DFT results

Hf4AsTe7 (0001) (space group P3m1) / the study of adsorption in HSE06 (starting from r2SCAN's structures) / HSE06 adsorption energy of COOH -0.51 eV / HSE06 adsorption energy of HCOO -0.19 eV / ΔEad(COOH) − ΔEad(HCOO) from hybrid DFT (HSE06) -0.32 eV